Computed values

At the r2SCAN+rVV10 level, an α-In₂Se₃-structured Ga₂Se₃ single layer (at -1% biaxial strain, uniform polarization reversal at fixed lattice, starting with the fourfold metal below and sixfold above, s is the path length over all atoms) (remark: not checked against measurements) shows a height of the middle anion above the metals' mean at s = 0.32 Å of 0.35 Å, a height of the middle anion above the metals' mean at s = 0.66 Å of 0.31 Å, a height of the middle anion above the metals' mean at s = 0.99 Å of 0.26 Å, a height of the middle anion above the metals' mean at s = 1.25 Å of 0.21 Å, a height of the middle anion above the metals' mean at s = 1.63 Å of 0.12 Å and a height of the middle anion above the metals' mean at s = 1.95 Å of 0.05 Å.